Calculated properties

BaPbTiSnO6 (Aem2); LAK; hole mass (harmonic mean over directions) 1.274 m_e
GeSi5N8 (Pm), -1% (010) biaxial strain; DFT (PBEsol); hole mass (harmonic mean over directions) 1.030 m_e; energy relative to the unstrained cell 3.667 meV/atom; mean in-plane stress, positive in tension -5.340 GPa
MgZnO2 (R-3m), -1.2% strain applied along the [0001] axis; DFT (PBEsol) (remark: doubtful); hole mass (harmonic mean over directions) 1.090 m_e
Cd4ZnTe5 (Cm); DFT (PBEsol); hole mass (harmonic mean over directions) 0.150 m_e
rutile titania (P4_2/mnm); PW91; hole mass (harmonic mean over directions) 3.237 m_e; vs experiment: TiO2 (anatase, I41/amd): hole mass 0.8 m_e (298 K)
GaSc3O6 (R3); DFT (PBE) (remark: doubtful); hole mass (harmonic mean over directions) 1.285 m_e
NaScSe2O6 (Pnma); DFT (PBEsol); hole mass (harmonic mean over directions) 1.800 m_e
GeSi3O8 (P3m1); BLYP; hole mass (harmonic mean over directions) 1.832 m_e
Cs2Pb2Br3I3 (Pmmm), P = 1 GPa; DFT (PBE); hole mass (harmonic mean over directions) 0.097 m_e
tetragonal strontium zirconium oxide (I4/mcm); DFT (PBEsol) (remark: doubtful); hole mass (harmonic mean over directions) 2.381 m_e
Cd2Zn2S3Se (P3m1); WC; hole mass (harmonic mean over directions) 0.312 m_e
Ba2TiPbO6 (Amm2), +3.6% (100) biaxial strain; DFT (PBEsol); hole mass (harmonic mean over directions) 1.318 m_e; energy relative to the unstrained cell 15.95 meV/atom; mean in-plane stress, positive in tension 4.716 GPa